Computed values

Formula	Symmetry	Functional	Volume [Å³ per atom]
tetragonal BaLa<sub>2</sub>CuS<sub>5</sub>	I4/mcm, No. 140	DFT (r2SCAN)	23.9
triclinic Cs<sub>2</sub>Sb<sub>2</sub>O<sub>5</sub>	P1, No. 1	DFT (r2SCAN)	22.8